First-principles data

Compound, Symmetry, Case, Theory, Remark, Result
ScIn, P4/mmm, "neutral Sc vacancy, 32-atom cell", HSE06 hybrid DFT, -, N(E) within ~0.4 eV of EF 0.583 states/eV per atom
(100)-oriented Si2CSn surface, Fmm2, 5.5 Å thick film, HSE06 hybrid DFT, -, computed Eg 0.8 eV
Li2TlMnBr6, P-1, "(100) surface, 5.2 Å film", DFT-LDA, -, workfunction 5.7 eV
SrBiSe2F, P4/nmm, "sheet, 2 layers", vdW-DF-C09, -, computed minimum direct band gap 0.470 eV
(110)-oriented Rh7In3 surface, C2/m, 7.7 Å thick film, HSE06 hybrid DFT, doubtful: it includes the strain energy of another functional's geometry, surface formation energy 1.8 J m-2
Ti3MoC4, R-3m, "neutral C vacancy (next to 6 Ti), 32-atom host supercell", DFT (PBEsol), -, N(E) within ~0.4 eV of EF 0.338 states/eV per atom
(100)-oriented NpAsTe surface, P4/nmm, 6.1 Å thick film, PET-OMat-S (machine-learned potential), -, surface formation energy 0.9 J m-2
In3GaPAs3, P3m1, -, HISS, -, computed Eg 0.8 eV
HfMoSb4, Cm, "Bi substituting for Sb (next to 3 Hf and 2 Mo), 1 in 32", HSE06 hybrid DFT, -, computed energy of the lowest unoccupied state relative to the highest occupied state 0.055 eV
URhGa5, P4/mmm, -, PBEsol+SOC, -, N(E) within ~0.4 eV of EF 0.916 states/eV per atom
HfZrFe4, F-43m, "Ru-for-Fe substitution, 1/16 substitution", r2SCAN meta-GGA, -, substitution energy -0.5 eV
Ba2CuO3, Immm, "Nb-for-Cu substitution, 1/5 substitution", r2SCAN+rVV10+SOC, doubtful: it includes the strain energy of another functional's geometry, substitution energy -3.4 eV
MgPb2Se3, P-3m1, "Bi-for-Se substitution (next to 6 Pb), 1/12 substitution", BLYP+SOC, -, computed energy of the lowest unoccupied state relative to the highest occupied state 0.000 eV
BaLaCuS2Se, Cmcm, "Cl substituting for Se, 1 in 6", r2SCAN meta-GGA, -, computed maximum gap around the Fermi energy 1.599 eV; computed energy of the lowest unoccupied state relative to the highest occupied state 0.000 eV
InGaTe, -, "(11-20)-oriented film, thickness ~8 Å, Y replacing the outermost In atoms", v2-sregTM, -, computed Eg 0.0 eV
Sc5SeS4, R-3m, -, BLYP, -, N(E) within ~0.4 eV of EF 0.587 states/eV per atom